Q: What does rev-vdW-DF2 give for a bilayer of BiTeCl (Te-Bi-Cl from the bottom) on BiTeCl (Cl-Bi-Te from the bottom) in AcB BcA stacking (sites lettered from the bottom, anions in capitals) (remark: not checked against measurements; sensitive to the choice of valence shells)?
A: The energy relative to AcB CaB stacking is 107.01 meV per unit cell and the vertical distance between the nearest atomic planes of adjacent layers is 4.019 Å.